compound	symmetry	functional	remark	formation energy [eV/atom]
In4GaN2As3	Cm	DFT (LDA)	doubtful: it includes the strain energy of another functional's geometry	-0.14